[r2SCAN meta-GGA] Ni5Fe4 (#139): density = 8.52 g/cm^3
[r2SCAN meta-GGA] Mg7Sr6H26 (#12): density = 2.60 g/cm^3
[r2SCAN meta-GGA] TaMgLaSrO6 (#216): density = 6.96 g/cm^3
[r²SCAN+U] FeCuYRaO5 (#99): density = 7.13 g/cm^3, E_form (SOC) = -2.441 eV atom⁻¹
[r2SCAN meta-GGA] SnNb2O6 (R3m): density = 5.32 g/cm^3
[r2SCAN meta-GGA] RhFeF (#10) (remark: elastically unstable): density = 7.99 g/cm^3
[r²SCAN+rVV10] SnSr2Se4 (#11): density = 4.85 g/cm^3
[r2SCAN meta-GGA] Al12LaO19 (#186): density = 4.26 g/cm^3
[r2SCAN meta-GGA] Ga3Pt4ZrLa2 (#115) (remark: elastically unstable): density = 11.1 g/cm^3
[r²SCAN+rVV10] TiS5 (#63): density = 2.84 g/cm^3
[r2SCAN meta-GGA] Al2Zn2Ce (#139): density = 5.62 g/cm^3
[r²SCAN+rVV10] C12H14CuO7P2 (#15): density = 1.91 g/cm^3
[r²SCAN+U] NbZrMnO6 (#102): density = 5.25 g/cm^3
[r2SCAN meta-GGA] PdSrGeO5 (#15): density = 5.63 g/cm^3
[r²SCAN+U] ZrNiF6 (#225): density = 3.41 g/cm^3
[r2SCAN meta-GGA] LaAs3O9 (#20): density = 4.16 g/cm^3
[r²SCAN+U] TaSnNiO6 (#102): density = 7.49 g/cm^3
[r²SCAN+U] MnPb2TeO6 (#225): density = 8.66 g/cm^3; vs observed: density = 8.643 g/cm³ (cubic, single crystal, X-ray density)
[r2SCAN meta-GGA] CaAg(SeO4)2 (C2/m): density = 4.06 g/cm^3
[r2SCAN meta-GGA] Sn4Pd3RhLa2 (#115): density = 8.66 g/cm^3
[r2SCAN meta-GGA] Ta2Co2Rh (P4/mbm): density = 13.9 g/cm^3
[r2SCAN meta-GGA] PdAg4Au2 (Cmmm) (remark: elastically unstable): density = 12.2 g/cm^3
[r2SCAN meta-GGA] Ga4Cu3La2Ge (#115): density = 7.29 g/cm^3
[r2SCAN meta-GGA] AuNi3Sr2Sb4 (#115): density = 7.91 g/cm^3
[r2SCAN meta-GGA] Sn2YBa (#123) (remark: elastically unstable): density = 6.00 g/cm^3
[r²SCAN+rVV10] As2Se5 (arsenic pentaselenide) (#43): density = 4.22 g/cm^3; vs observed: As2Se5 (amorphous, glass): density = 4.53 g/cm³
[r2SCAN meta-GGA] MoNaKO2F4 (#129): density = 3.00 g/cm^3
[r²SCAN+U] BaLa2CrO5 (Immm): density = 6.35 g/cm^3
[r²SCAN+rVV10] WMo2Se2S4 (P3m1): density = 6.27 g/cm^3
[r²SCAN+U] Fe4O9P2 (#14): density = 4.22 g/cm^3
[r²SCAN+U] SnMnSr2O6 (#225): density = 6.10 g/cm^3
[r2SCAN meta-GGA] BaRhPdSb2 (P4/nmm): density = 8.24 g/cm^3